First-principles data

hexagonal Ru (space group No. 194), Mo_Ru-N_i pair, periodic simulation cell of 96 sites by PBEsol on rescaled r2SCAN geometries (remark: not checked against measurements; only an order of magnitude, with no vibrational entropy) => base-10 logarithm of the mass-action constant for pair formation at 100 °C (dilute solution, concentrations per host atom) 6.4, base-10 logarithm of the mass-action constant for pair formation at 400 °C (dilute solution, concentrations per host atom) 3.9
cubic Co (space group No. 225), C_i-H_i defect pair, periodic simulation cell of 108 sites by RPBE on rescaled r2SCAN geometries (remark: not checked against measurements; only an order of magnitude, with no vibrational entropy) => base-10 logarithm of the mass-action constant for pair formation at 100 °C (dilute solution, concentrations per host atom) 1.8, base-10 logarithm of the mass-action constant for pair formation at 400 °C (dilute solution, concentrations per host atom) 1.6